[r2SCAN meta-GGA] fcc Cu bicrystal with substitutional Si at its Σ5 (210)[001] symmetric tilt boundary, 1 Si per 0.14 nm² of GB, tension ⊥ GB, 0 K, fixed lateral cell, 30-site bicrystal, min. lateral size 3.6 Å, GB–GB distance 12 Å (remark: not checked against measurements; too small to tell from the scatter between runs): ideal tensile strength change Δσ_max/σ_max(clean GB) = -9.4 %
[DFT (PBEsol)] substitutional Bi solute at the (221)[1-10] Σ9 symmetric tilt grain boundary of fcc Al, 1 Bi per 0.48 nm² of GB, tension ⊥ GB, 0 K, fixed lateral cell, 80-site bicrystal, min. lateral size 5.6 Å, GB–GB distance 14 Å (remark: not checked against measurements; the boundary with Bi gave way in part first, so it may depend much on the loading steps; the clean boundary gave way in part first, so it may depend much on the loading steps): ideal tensile strength change Δσ_max/σ_max(clean GB) = -10.6 %